Pb2SbCl(0001) surface (R-3m) | r2SCAN meta-GGA | ionization potential (IP) 4.6 eV
NaAlTe2(110) surface (I4/mcm) | r²SCAN+rVV10 | ionization potential (IP) 4.1 eV
CsGaO2(111) surface (Fd-3m) | r2SCAN meta-GGA | ionization potential (IP) 3.4 eV
Ca2Cd2P3(10-1) surface (C2/m) | r2SCAN meta-GGA | ionization potential (IP) 4.0 eV
Sr3AsN (Pm-3m), (110) surface | r2SCAN meta-GGA | ionization potential (IP) 1.7 eV
BaPb2As2(0001) surface (R-3m) | r²SCAN+rVV10 | ionization potential (IP) 3.7 eV
LiTmTe2 (P-3m1), (0001) surface | r²SCAN+rVV10 (remark: 4f levels left out) | ionization potential (IP) 3.6 eV
AgIn3As2S2(001) surface (P-4m2) | r²SCAN+rVV10 | ionization potential (IP) 5.9 eV
Cu3Nb2O8(01-1) surface (P-1) | r²SCAN+U | ionization potential (IP) 6.6 eV
Mg2TiO4 (P4122), (110) surface | r2SCAN meta-GGA | ionization potential (IP) 6.2 eV
Ge2Sb2Se5(0001) surface (P-3m1) | r²SCAN+rVV10 | ionization potential (IP) 5.3 eV
CdGa4Sb4Te(11-20) surface (R3m) | r²SCAN+rVV10 | ionization potential (IP) 4.9 eV
3R-CuCrO2(01-12) surface | r²SCAN+U | ionization potential (IP) 5.2 eV
Sr3Cu2Sc2O5S2(001) surface (I4/mmm) | r2SCAN meta-GGA | ionization potential (IP) 5.2 eV
MgCd2ZnSe4(102) surface (I-42m) | r²SCAN+rVV10 | ionization potential (IP) 6.1 eV
calcite-type InBO3 (R-3c), (10-14) surface | r2SCAN meta-GGA | ionization potential (IP) 7.1 eV
Bi2SnTe4 (R-3m), (0001) surface | r²SCAN+rVV10 | ionization potential (IP) 5.2 eV
monoclinic Ba2BiSbO6(111) surface | r²SCAN+rVV10 | ionization potential (IP) 5.5 eV
Zn2TeS(102) surface (I-42d) | r2SCAN meta-GGA | ionization potential (IP) 5.8 eV
KSrVO4(101) surface (P2_12_12_1) | r2SCAN meta-GGA | ionization potential (IP) 5.3 eV
BaTi2O5(100) surface (Pnma) | r2SCAN meta-GGA | ionization potential (IP) 4.9 eV
Lu2MoO6(110) surface (C2/c) | r2SCAN meta-GGA | ionization potential (IP) 7.9 eV
BaCu2O2(100) surface (I4_1/amd) | r²SCAN+rVV10 | ionization potential (IP) 3.5 eV